{"formula": "InGaSe2", "sg": "R3m", "case": "at 4 GPa", "xc": "r2SCAN+D3(BJ)", "dilatation ΔV/V [%]": -9.609}
{"formula": "SrAl2ZrO6", "sg": "No. 123", "case": "at a pressure of 3 GPa", "xc": "GGA-PBEsol", "dilatation ΔV/V [%]": -1.391}
{"formula": "BaPbHf2O6", "sg": "No. 123", "case": "at a pressure of 7.5 GPa", "xc": "GGA-PBEsol", "dilatation ΔV/V [%]": -3.904}
{"formula": "PbSnSeTe", "sg": "No. 123", "case": "at a pressure of 3 GPa", "xc": "LDA", "dilatation ΔV/V [%]": -4.923}
{"formula": "Sc2AlP3", "sg": "No. 187", "case": "at a pressure of 10 GPa", "xc": "r²SCAN", "dilatation ΔV/V [%]": -8.126}
{"formula": "SrPbTi2O6", "sg": "No. 121", "case": "at a pressure of 16 GPa", "xc": "GGA-PBEsol", "dilatation ΔV/V [%]": -7.083}
{"formula": "MgGeSn4O6", "sg": "No. 99", "case": "at a pressure of 1.5 GPa", "xc": "rev-vdW-DF2", "dilatation ΔV/V [%]": -5.048}
{"formula": "Mg3ZnO4", "sg": "P4/mmm", "case": "at 5 GPa", "xc": "GGA-PBEsol", "dilatation ΔV/V [%]": -2.778}
{"formula": "Ca2HfZrS6", "sg": "No. 146", "case": "at a pressure of 4 GPa", "xc": "GGA-PBE", "dilatation ΔV/V [%]": -5.150}
{"formula": "CdB2HfO6", "sg": "No. 148", "case": "at a pressure of 6 GPa", "xc": "GGA-PBEsol", "dilatation ΔV/V [%]": -3.939}
{"formula": "YPt2InP", "sg": "No. 129", "case": "at a pressure of 15 GPa", "xc": "GGA-PBEsol", "dilatation ΔV/V [%]": -8.713}
{"formula": "TiTaRu2", "sg": "No. 123", "case": "at a pressure of 2 GPa", "xc": "GGA-PBEsol", "dilatation ΔV/V [%]": -0.786}
{"formula": "In2TeS", "sg": "No. 166", "case": "at a pressure of 1 GPa", "xc": "GGA-PBE", "dilatation ΔV/V [%]": -2.024}
{"formula": "WMoP2Br2", "sg": "No. 187", "case": "at a pressure of 1 GPa", "xc": "PBE+D3(BJ)", "dilatation ΔV/V [%]": -1.333}
{"formula": "SnGe2Si2", "sg": "No. 160", "case": "at a pressure of 2 GPa", "xc": "GGA-PBE", "dilatation ΔV/V [%]": -3.022}
{"formula": "ReSSe", "sg": "No. 186", "case": "at a pressure of 1 GPa", "xc": "PBE+D3(BJ)", "dilatation ΔV/V [%]": -1.780}
{"formula": "RuCoSi4", "sg": "No. 166", "case": "at a pressure of 1.5 GPa", "xc": "GGA-PBEsol", "dilatation ΔV/V [%]": -0.781}
{"formula": "Ca3TiCAs2", "sg": "No. 187", "case": "at a pressure of 2 GPa", "xc": "GGA-PBE", "remark": "not the ground state", "dilatation ΔV/V [%]": -3.449}
{"formula": "GeSb2S2Te2", "sg": "R3m", "case": "at 4 GPa", "xc": "rev-vdW-DF2", "dilatation ΔV/V [%]": -7.550}
{"formula": "AsSbSTe2", "sg": "R3m", "case": "at 3 GPa", "xc": "PBE+D3(BJ)", "dilatation ΔV/V [%]": -5.711}
{"formula": "L10 MnNi", "case": "at a pressure of 12 GPa", "xc": "GGA-PBE", "remark": "doubtful: the run may have ended in a false, metastable or unconverged electronic or spin state", "dilatation ΔV/V [%]": -6.729}
{"formula": "InGaSb2", "sg": "No. 156", "case": "at a pressure of 4.5 GPa", "xc": "GGA-PBEsol", "dilatation ΔV/V [%]": -7.781}
{"formula": "YTaO4 (yttrium orthotantalate)", "sg": "No. 115", "case": "at a pressure of 3 GPa", "xc": "GGA-PBEsol", "dilatation ΔV/V [%]": -1.526}
{"formula": "YHf2Zr", "sg": "P-6m2", "case": "at 0.5 GPa", "xc": "GGA-PBEsol", "dilatation ΔV/V [%]": -0.574}
{"formula": "MoP (molybdenum monophosphide)", "sg": "No. 187", "case": "at a pressure of 2.5 GPa", "xc": "GGA-PBEsol", "dilatation ΔV/V [%]": -1.043}
{"formula": "Li3Ni3AgO8", "sg": "No. 166", "case": "at a pressure of 10 GPa", "xc": "GGA-PBEsol", "dilatation ΔV/V [%]": -8.437}
{"formula": "InAlSb2", "sg": "No. 160", "case": "at a pressure of 1 GPa", "xc": "GGA-PBE", "dilatation ΔV/V [%]": -2.206}
{"formula": "Ti6AlSiC4", "sg": "No. 187", "case": "at a pressure of 2 GPa", "xc": "GGA-PBE", "dilatation ΔV/V [%]": -1.146}
{"formula": "RuCo2Ni2Si10", "sg": "I4mm", "case": "at 12 GPa", "xc": "GGA-PBEsol", "dilatation ΔV/V [%]": -5.652}
{"formula": "scheelite-type potassium tetraoxotechnetate(VII)", "sg": "No. 88", "case": "at a pressure of 12 GPa", "xc": "GGA-PBE", "dilatation ΔV/V [%]": -24.76}
{"formula": "GaVCGe", "sg": "No. 156", "case": "at a pressure of 3 GPa", "xc": "GGA-PBEsol", "dilatation ΔV/V [%]": -4.649}
{"formula": "InBN2", "sg": "No. 155", "case": "at a pressure of 4 GPa", "xc": "rev-vdW-DF2", "dilatation ΔV/V [%]": -6.492}